{"compound": "thermal ALD of PtSi on Si-terminated PtSi(011) (axes b < a < c) from Pt(CH3)3Cp, then SiCl4, then H2", "system": "doses: 10 Pa for 2 s then 100 Pa for 10 s then 100 Pa for 10 s, with 5 s purges", "method": "a mean-field microkinetic model on RPBE//rev-vdW-DF2 (worse than guessing on published processes)", "remark": "this model missed its lab check; the model has no sink for the precursor's carbon, so any that stays limits growth; saturation is unsure, as dense layers rebuild the surface; no growth of PtSi; that may be false, as this functional puts deposition too far uphill", "net Pt gain per ALD cycle at a substrate temperature of 100 °C [atoms/nm²]": 0.00, "net Si gain per ALD cycle at a substrate temperature of 100 °C [atoms/nm²]": 0.00, "net Pt gain per ALD cycle at a substrate temperature of 200 °C [atoms/nm²]": 0.00, "net Si gain per ALD cycle at a substrate temperature of 200 °C [atoms/nm²]": 0.00, "net Pt gain per ALD cycle at a substrate temperature of 300 °C [atoms/nm²]": 0.00, "net Si gain per ALD cycle at a substrate temperature of 300 °C [atoms/nm²]": 0.00}